First-principles data

Task: estimate the r²SCAN result for the (100) face of monoclinic Mn-Pd compound Mn3Pd7 in C2/m (20.3 Å thin film) (remark: not the ground state).
Answer: density of electronic states g(E) within roughly 0.2 eV on either side of the Fermi level 0.567 states/eV per atom, spin polarization near EF -27.16 % and maximum site-projected spin moment 4.287 Bohr magnetons